DFT results

Formula; Symmetry; Method; Result
MgMnFeO₄; P4₁22; r2SCAN+U; "field gradient Vzz (Mg) -0.25 ×10²¹ V/m²; field gradient's asymmetry (Mg) 0.54; quadrupole coupling size (Mg) 1.22 MHz; highest NQR line (Mg) 0.348 MHz; field gradient Vzz (Mn) -4.08 ×10²¹ V/m²; field gradient's asymmetry (Mn) 0.51"
GaV₂S₄; Imm2; DFT (r2SCAN); "field gradient Vzz (Ga) -1.70 ×10²¹ V/m²; field gradient's asymmetry (Ga) 0.71; quadrupole coupling size (Ga) 7.03 MHz; highest NQR line (Ga) 3.80 MHz; field gradient Vzz (V) -4.50 ×10²¹ V/m²; field gradient's asymmetry (V) 0.86"
YNi3Be2; P6/mmm; DFT (r2SCAN); "field gradient Vzz (Be) -0.31 ×10²¹ V/m²; field gradient's asymmetry (Be) 0.00; quadrupole coupling size (Be) 0.399 MHz; highest NQR line (Be) 0.200 MHz"
La2W2C3; C2/m; DFT (r2SCAN); "field gradient Vzz (La) -17.0 ×10²¹ V/m²; field gradient's asymmetry (La) 0.36; quadrupole coupling size (La) 84.8 MHz; highest NQR line (La) 17.9 MHz; field gradient Vzz (W) -47.4 ×10²¹ V/m²; field gradient's asymmetry (W) 0.31"
Ba₂Ag₃ZnGa₄; P4̄m2; DFT (r2SCAN); "field gradient Vzz (Ba) 2.17 ×10²¹ V/m²; field gradient's asymmetry (Ba) 0.55; quadrupole coupling size (Ba) 12.4 MHz; highest NQR line (Ba) 6.49 MHz; field gradient Vzz (Zn) 0.20 ×10²¹ V/m²; field gradient's asymmetry (Zn) 0.00"
CaNiAu; Imma; DFT (r2SCAN); "field gradient Vzz (Ca) -0.13 ×10²¹ V/m²; field gradient's asymmetry (Ca) 0.74; quadrupole coupling size (Ca) 0.131 MHz; highest NQR line (Ca) 0.026 MHz; field gradient Vzz (Ni) -2.40 ×10²¹ V/m²; field gradient's asymmetry (Ni) 0.89"
Sc₃TiTa₃N₈; R3̄m; DFT (r2SCAN); "field gradient Vzz (Sc) 0.77 ×10²¹ V/m²; field gradient's asymmetry (Sc) 0.30; quadrupole coupling size (Sc) 4.09 MHz; highest NQR line (Sc) 0.868 MHz; field gradient Vzz (Ti) -1.08 ×10²¹ V/m²; field gradient's asymmetry (Ti) 0.00"
SrLaCuRuO6; Pc; r2SCAN+U; "field gradient Vzz (Ru) 4.06 ×10²¹ V/m²; field gradient's asymmetry (Ru) 0.14; quadrupole coupling size (Ru) 45.1 MHz; highest NQR line (Ru) 13.5 MHz"
CaGeSi; R-3m; DFT (r2SCAN); "field gradient Vzz (Ge) -7.01 ×10²¹ V/m²; field gradient's asymmetry (Ge) 0.00; quadrupole coupling size (Ge) 33.2 MHz; highest NQR line (Ge) 5.54 MHz; field gradient Vzz (Si) -3.49 ×10²¹ V/m²; field gradient's asymmetry (Si) 0.00"
BaPdAuIn2; P4/nmm; DFT (r2SCAN); "field gradient Vzz (Ba) 0.56 ×10²¹ V/m²; field gradient's asymmetry (Ba) 0.00; quadrupole coupling size (Ba) 3.19 MHz; highest NQR line (Ba) 1.59 MHz; field gradient Vzz (Pd) 7.87 ×10²¹ V/m²; field gradient's asymmetry (Pd) 0.00"
YPd₄Sn; Pbam; DFT (r2SCAN); "field gradient Vzz (Y) -8.14 ×10²¹ V/m²; field gradient's asymmetry (Y) 0.30; field gradient Vzz (Sn) 15.3 ×10²¹ V/m²; field gradient's asymmetry (Sn) 0.80"
Na₃(CO₃)F; R3̄c; DFT (r2SCAN); "field gradient Vzz (O) -12.6 ×10²¹ V/m²; field gradient's asymmetry (O) 0.96; quadrupole coupling size (O) 7.80 MHz; highest NQR line (O) 2.08 MHz; field gradient Vzz (F) 1.01 ×10²¹ V/m²; field gradient's asymmetry (F) 0.00"